the third intermediate in the aqueous cleavage of the Si-O bond of Si(OH)3-OH by HF with H3PO4 (3 further explicit waters, etchant at 1 mol/L, its parts already together, associative path; at this point: adduct) was studied in B3LYP-D4/C-PCM, where its silicon–oxygen separation along the bond to the leaving group equals 1.872 Å, its d(Si–F) of the new bond equals 1.694 Å and its entering group–reaction centre–leaving group bond angle equals 179 °.
Within B3LYP-D4/C-PCM, the TS2 structure on the Si–O cleavage pathway of Si(OH)$_{2}$F-OSi(OH)$_{3}$ (a molecular model of SiO$_{2}$) reacting with HF in water (6 further explicit waters, etchant at 1 mol/L, associative path; at this point: H transfer) is found to have a silicon–oxygen separation along the bond to the leaving group of 1.895 Å and an imaginary-mode frequency ν$_{i}$ (magnitude) of 460 cm⁻¹.
Within B3LYP-D4/C-PCM, the third transition state in the aqueous cleavage of the Si-O bond of Si(OH)2F-OSi(OH)3 (a cluster model of SiO2) by H3PO4 (4 further explicit waters, etchant at 1 mol/L, associative path; at this point: Si-O breaks) is found to have a silicon–oxygen separation along the bond to the leaving group of 2.161 Å and an imaginary-mode frequency ν$_{i}$ (magnitude) of 59 cm⁻¹.
Within B3LYP-D4/C-PCM, the intermediate in the aqueous cleavage of the Si-O bond of SiH(GeH3)2-OH (a cluster model of SiGe) by OH⁻ (3 further explicit waters, etchant at 1 mol/L, associative path; at this point: adduct) is found to have a silicon–oxygen separation along the bond to the leaving group of 1.736 Å.
the fourth transition state in the aqueous cleavage of the Si-O bond of SiF3-OAl(OH)3⁻ (a cluster model of a silicate of Al) by water (3 further explicit waters, in pure water, associative path; at this point: Si-O forms) was studied in B3LYP-D4/C-PCM, where its silicon–oxygen separation along the bond to the leaving group equals 1.756 Å, its imaginary-mode frequency ν$_{i}$ (magnitude) equals 87 cm⁻¹, its Si···O distance for the bond being formed equals 2.701 Å and its ∠(incoming group···central atom–leaving group) equals 75 °.
Within B3LYP-D4/C-PCM, the third intermediate in the aqueous cleavage of the Si-O bond of SiF3-OGa(OH)2(H2O) (a cluster model of a silicate of Ga) by HF (3 further explicit waters, etchant at 1 mol/L, associative path; at this point: adduct) is found to have a silicon–oxygen separation along the bond to the leaving group of 1.821 Å.
the first transition state in the aqueous cleavage of the Si-O bond of Si(OH)3-OSO2OH (a cluster model of SiO2 in sulfuric acid) by HO2⁻ (keeping its O-O bond) (3 further explicit waters, etchant at 1 mol/L, associative path; at this point: Si-O forms) was studied in B3LYP-D4/C-PCM, where its silicon–oxygen separation along the bond to the leaving group equals 1.733 Å, its imaginary-mode frequency ν$_{i}$ (magnitude) equals 62 cm⁻¹, its Si···O distance for the bond being formed equals 2.210 Å and its ∠(incoming group···central atom–leaving group) equals 178 °.
the 3rd TS of Si-O scission in SiO$_{2}$ wet etching (etchant H$_{3}$PO$_{4}$, water solvent, cluster model SiF$_{3}$-OSi(OH)$_{3}$) (2 further explicit waters, etchant at 1 mol/L, associative path; at this point: 2 H transfers) was studied in B3LYP-D4/C-PCM, where its silicon–oxygen separation along the bond to the leaving group equals 1.844 Å and its imaginary-mode frequency ν$_{i}$ (magnitude) equals 313 cm⁻¹.
Within B3LYP-D4/C-PCM, the second saddle point along the reaction coordinate for Si–O cleavage by HF$_{2}$⁻ in water (SiO$_{2}$ modeled as a Si(OH)$_{2}$F-OSi(OH)$_{3}$ cluster) (2 further explicit waters, etchant at 1 mol/L, associative path; at this point: Si-O breaks and H transfer) is found to have a silicon–oxygen separation along the bond to the leaving group of 1.956 Å and an imaginary-mode frequency ν$_{i}$ (magnitude) of 92 cm⁻¹.
Within B3LYP-D4/C-PCM, the intermediate in the aqueous cleavage of the Si-O bond of Si(CH3)(OH)2-OSi(OH)3 (a cluster model of a low-k organosilicate) by OH⁻ with N(CH3)4⁺ (3 further explicit waters, etchant at 1 mol/L, its parts already together, associative path; at this point: adduct) is found to have a silicon–oxygen separation along the bond to the leaving group of 1.674 Å.
Within B3LYP-D4/C-PCM, the first transition state in the aqueous cleavage of the Si-O bond of SiF3-OGa(OH)2(H2O) (a cluster model of a silicate of Ga) by HF2⁻ (3 further explicit waters, etchant at 1 mol/L, associative path; at this point: Si-F forms and H transfer) is found to have a silicon–oxygen separation along the bond to the leaving group of 1.575 Å, an imaginary-mode frequency ν$_{i}$ (magnitude) of 79 cm⁻¹, a Si···F distance for the bond being formed of 2.427 Å and a ∠(incoming group···central atom–leaving group) of 85 °.
Within B3LYP-D4/C-PCM, the first intermediate on the neutral-water route for aqueous cleavage of the Si–O bond of SiF$_{3}$–OSi(OH)$_{3}$ (cluster model of SiO$_{2}$) (6 further explicit waters, in pure water, associative path; at this point: adduct) is found to have a silicon–oxygen separation along the bond to the leaving group of 1.633 Å.
the second transition state in the aqueous cleavage of the Si-O bond of Si(CH2NH2)(OH)2-OSiH3 (a cluster model of a low-k film or a silane's monolayer) by H3PO4 (3 further explicit waters, etchant at 1 mol/L, associative path; at this point: Si-O breaks and H transfer) was studied in B3LYP-D4/C-PCM, where its silicon–oxygen separation along the bond to the leaving group equals 1.943 Å and its imaginary-mode frequency ν$_{i}$ (magnitude) equals 380 cm⁻¹.
Within B3LYP-D4/C-PCM, TS1 for H$_{3}$O⁺ acid hydrolysis of the Si-O bond in Si(OSiH$_{3}$)F$_{2}$-OSiH$_{3}$, a SiO$_{2}$ cluster model, in water (6 further explicit waters, etchant at 1 mol/L, associative path; at this point: Si-O forms) is found to have a silicon–oxygen separation along the bond to the leaving group of 1.610 Å, an imaginary-mode frequency ν$_{i}$ (magnitude) of 157 cm⁻¹, a Si···O distance for the bond being formed of 2.303 Å and a ∠(incoming group···central atom–leaving group) of 82 °.
Within ωB97X-D3(BJ), the product complex of the gas-phase ligand exchange Pt(acac)2 + SiCl$_{4}$ → Pt(acac)Cl + SiCl$_{3}$OC(CH$_{3}$)(CHC(CH$_{3}$)(O)) (singlet; acac: acetylacetonate) is found to have a silicon–oxygen distance for the bond that the reaction forms of 1.77 Å and a Si-O Mayer bond order (bond formed by the reaction) of 1.69.
the first intermediate in the aqueous cleavage of the Si-O bond of Si(OH)3-OC(O)CH3 (a cluster model of deposited SiO2) by HF (3 further explicit waters, etchant at 1 mol/L, associative path; at this point: adduct) was studied in B3LYP-D4/C-PCM, where its silicon–oxygen separation along the bond to the leaving group equals 1.889 Å, its d(Si–F) of the new bond equals 1.698 Å and its entering group–reaction centre–leaving group bond angle equals 178 °.
the third intermediate in the aqueous cleavage of the Si-O bond of Si(NH2)3-OSiH3 (a cluster model of silicon oxynitride) by HF2⁻ with NH4⁺ (3 further explicit waters, etchant at 1 mol/L, its parts already together, associative path; at this point: adduct) was studied in B3LYP-D4/C-PCM, where its silicon–oxygen separation along the bond to the leaving group equals 1.750 Å, its d(Si–F) of the new bond equals 1.746 Å and its entering group–reaction centre–leaving group bond angle equals 89 °.
the fourth transition state in the aqueous cleavage of the Si-O bond of Si-OH at a corner of the cage Si4O6, whose other corners bear H (a cluster model of SiO2) by water (helped by H3PO4) (3 further explicit waters, etchant at 1 mol/L, associative path; at this point: Si-O breaks) was studied in B3LYP-D4/C-PCM, where its silicon–oxygen separation along the bond to the leaving group equals 2.480 Å and its imaginary-mode frequency ν$_{i}$ (magnitude) equals 95 cm⁻¹.
the fourth transition state in the aqueous cleavage of the Si-O bond of SiF3-OSi(OH)3 (a cluster model of SiO2) by H3PO4 (2 further explicit waters, etchant at 1 mol/L, associative path; at this point: Si-O breaks) was studied in B3LYP-D4/C-PCM (remark: the vibrations don't confirm a saddle), where its silicon–oxygen separation along the bond to the leaving group equals 2.556 Å and its imaginary-mode frequency ν$_{i}$ (magnitude) equals 21 cm⁻¹.
the second intermediate in the aqueous cleavage of the Si-O bond of Si(OH)2-O in the ring Si(OH)2O(SiH2O)4 (a cluster model of SiO2) by HF2⁻ with NH4⁺ (3 further explicit waters, etchant at 1 mol/L, its parts already together, associative path; at this point: adduct) was studied in B3LYP-D4/C-PCM, where its silicon–oxygen separation along the bond to the leaving group equals 1.932 Å, its d(Si–F) of the new bond equals 1.683 Å and its entering group–reaction centre–leaving group bond angle equals 178 °.
Within B3LYP-D4/C-PCM, the first intermediate in the aqueous cleavage of the Si-O bond of Si(NH2)2(OH)-OSiH3 (a cluster model of silicon oxynitride) by water (helped by NH3) (3 further explicit waters, etchant at 1 mol/L, associative path; at this point: adduct) is found to have a silicon–oxygen separation along the bond to the leaving group of 1.757 Å.
Within B3LYP-D4/C-PCM, the third intermediate in the aqueous cleavage of the Si-O bond of Si(NH2)3-OSiH3 (a cluster model of silicon oxynitride) by H2PO4⁻ (3 further explicit waters, etchant at 1 mol/L, associative path; at this point: adduct) is found to have a silicon–oxygen separation along the bond to the leaving group of 1.633 Å.
Within B3LYP-D4/C-PCM, the SiO$_{2}$ model cluster Si(OH)$_{2}$F-OSiH$_{3}$ at the second intermediate of its silicon–oxygen bond cleavage by HF in aqueous medium (4 further explicit waters, etchant at 1 mol/L, associative path; at this point: adduct) is found to have a silicon–oxygen separation along the bond to the leaving group of 1.921 Å.
the second transition state in the aqueous cleavage of the Si-O bond of Si(CH3)F2-OSiH3 (a cluster model of a low-k organosilicate) by water (3 further explicit waters, in pure water, associative path; at this point: Si-O breaks and 3 H transfers) was studied in B3LYP-D4/C-PCM, where its silicon–oxygen separation along the bond to the leaving group equals 1.811 Å and its imaginary-mode frequency ν$_{i}$ (magnitude) equals 603 cm⁻¹.